{"compound": "hexagonal CdSe", "system": "applied [11-20]–[1-100] shear of +1.5%", "method": "HSEsol", "calculated bandgap [eV]": 1.58, "experiment": "CdSe (P63mc): band gap = 1.75 eV (n-type)"}